* a-InGaZnO4 (cooling rate 3 K/ps), O atom (bonded to 1 Ga and 3 Zn at 1.89 to 2.03 Å), sample 4, generated by quenching, no defect introduced: r2SCAN meta-GGA (remark: such values missed their lab check; a learned potential made the glass) ¹⁷O C_Q 1.84 MHz, asymmetry η_Q of the quadrupole coupling tensor 0.30
* non-crystalline SiO2 with 4.1 surface OH groups per square nanometer, reaction [C2H3O2]* + MoCl5 → Cl* + [C2H3O2]MoCl4 at a full inhibitor layer of acetic acid (bound by AcOH + OH* → C2H3O2* + H2O; 3.4 per nm²), less one molecule per cell,, lateral cell area: 1.45 nm²: r²SCAN+rVV10 (remark: an unconfirmed saddle; one patch of a glass that a learned potential made; the slab has a lower form) partial charge of the reacting Si atom at the transition state from Bader analysis 3.28 e, partial charge of the reacting O atom at the transition state from Bader analysis -1.32 e, partial charge of the reacting Mo atom at the transition state from Bader analysis 2.16 e, partial charge of the reacting Cl atom at the transition state from Bader analysis -0.61 e